Computed values

Substitutional Al on the Zn site in CaMgYZn (F-43m, No. 216) (1/8 substitution) was studied in r2SCAN+SOC, where its density of states N(E) averaged over approximately E$_{F}$ ± 0.4 eV equals 0.638 states/eV per atom. SrCaMg2Zn2Ge4 (C222) was studied in hybrid DFT (HSE06), where its density of states N(E) averaged over approximately E$_{F}$ ± 0.4 eV equals 0.237 states/eV per atom. Within r2SCAN+D3(BJ)-ATM, the (100) surface plane of Y$_{3}$CuO (Cmcm, No. 63) (5.3 Å thin film) is found to have a density of states N(E) averaged over approximately E$_{F}$ ± 0.4 eV of 0.945 states/eV per atom. Within r2SCAN+SOC, substitutional Pt on the Ag site (14-fold site) in Sc$_{4}$ZrAg$_{3}$ (P4/mmm, No. 123) (1/12 substitution) is found to have a density of states N(E) averaged over approximately E$_{F}$ ± 0.4 eV of 0.960 states/eV per atom. Within OFR2, Ca2Pt3AuGe4 (P-4m2) is found to have a density of states N(E) averaged over approximately E$_{F}$ ± 0.4 eV of 0.422 states/eV per atom. Within GFN1-xTB (tight binding), ordered Sn$_{0.1}$Ge$_{0.9}$ (Imm2, No. 44) is found to have a density of states N(E) averaged over approximately E$_{F}$ ± 0.4 eV of 0.067 states/eV per atom. Substitutional Hf on the Zr site in YZrCo$_{2}$ (P4/mmm, No. 123) (1/8 substitution) was studied in r2SCAN+rVV10, where its density of states N(E) averaged over approximately E$_{F}$ ± 0.4 eV equals 0.466 states/eV per atom, its spin polarisation in the vicinity of the Fermi level equals 36.70 %, its total spin magnetic moment of the cell equals 10.88 μB and its largest atomic spin magnetic moment equals 1.323 μB. MoCrCaO6 (No. 8) was studied in LAK, where its density of states N(E) averaged over approximately E$_{F}$ ± 0.4 eV equals 0.230 states/eV per atom, its spin polarisation in the vicinity of the Fermi level equals 98.48 % and its largest atomic spin magnetic moment equals 1.730 μB. A neutral Zr antisite on the Ru site in ScZrRu$_{2}$ (Fm-3m, No. 225) (32-atom supercell) was studied in DFT (PBEsol) (remark: doubtful: the average over energy may be far from the value at the Fermi level itself, and can even change the other way), where its density of states N(E) averaged over approximately E$_{F}$ ± 0.4 eV equals 0.556 states/eV per atom. Within DFT (PBEsol), substitutional Hf on the Ti site in Ti$_{3}$Ni$_{2}$Au$_{3}$ (P-62m, No. 189) (1/9 substitution) (remark: doubtful: the average over energy may be far from the value at the Fermi level itself, and can even change the other way) is found to have a density of states N(E) averaged over approximately E$_{F}$ ± 0.4 eV of 0.845 states/eV per atom. Substitutional Sn on the Sb site in Y$_{3}$Sb$_{2}$S (P-3m1, No. 164) (1/8 substitution) was studied in DFT (PBEsol), where its density of states N(E) averaged over approximately E$_{F}$ ± 0.4 eV equals 0.308 states/eV per atom. Within TM, a neutral Bi-on-Pt antisite in PtBiSb (P213) (24-atom cell) is found to have a density of states N(E) averaged over approximately E$_{F}$ ± 0.4 eV of 0.402 states/eV per atom. Within DFT (PBEsol), neutral V_O (next to 2 Ru and 1 W) in NbWRu2O8 (Pmmm) (supercell size: 36 atoms) is found to have a density of states N(E) averaged over approximately E$_{F}$ ± 0.4 eV of 0.565 states/eV per atom. Within hybrid DFT (HSE06), substitutional Ag on the Mg site in BaMgZn$_{2}$ (R-3m, No. 166) (Ag doping level: 12.5%) is found to have a density of states N(E) averaged over approximately E$_{F}$ ± 0.4 eV of 0.586 states/eV per atom. Co$_{2}$RhNiAgAl$_{5}$ (Amm2, No. 38) was studied in DFT (r2SCAN), where its density of states N(E) averaged over approximately E$_{F}$ ± 0.4 eV equals 0.383 states/eV per atom. S substituting for N (site 2 of 6) in Hf6ZrCN6 (Cm) (1 in 18) was studied in hybrid DFT (HSE06), where its density of states N(E) averaged over approximately E$_{F}$ ± 0.4 eV equals 0.240 states/eV per atom. Y3CuAl3Ge2 (P31m) was studied in HISS, where its density of states N(E) averaged over approximately E$_{F}$ ± 0.4 eV equals 0.306 states/eV per atom. TiNb$_{2}$TaC$_{4}$ (P4/mmm, No. 123) was studied in vdW-DF3-opt1, where its density of states N(E) averaged over approximately E$_{F}$ ± 0.4 eV equals 0.332 states/eV per atom. The neutral Se self-interstitial in Pt$_{2}$Se$_{3}$ (C2/m, No. 12) (30-atom supercell) was studied in DFT (LDA), where its density of states N(E) averaged over approximately E$_{F}$ ± 0.4 eV equals 0.290 states/eV per atom. SrMgRh2Ge2 (P4mm) was studied in vdW-DF3-opt2, where its density of states N(E) averaged over approximately E$_{F}$ ± 0.4 eV equals 0.414 states/eV per atom. Within r2SCAN+rVV10, Ti$_{6}$Cd$_{2}$P (P-62m, No. 189) is found to have a density of states N(E) averaged over approximately E$_{F}$ ± 0.4 eV of 1.242 states/eV per atom. Within DFT (PBEsol), substitutional Pb on the Al site in Cu$_{2}$AlS$_{3}$ (Cc, No. 9) (1/6 substitution) is found to have a density of states N(E) averaged over approximately E$_{F}$ ± 0.4 eV of 0.459 states/eV per atom. Ti$_{7}$AgC$_{8}$ (P4/mmm, No. 123) (two widely spaced dopants) was studied in revTPSS, where its density of states N(E) averaged over approximately E$_{F}$ ± 0.4 eV equals 0.235 states/eV per atom. Within DFT (PBEsol), substitutional B on the C site (site 1 of 4) in ordered Ge$_{1.75}$Si$_{1.25}$C (P1, No. 1) (1/8 substitution) is found to have a density of states N(E) averaged over approximately E$_{F}$ ± 0.4 eV of 0.148 states/eV per atom.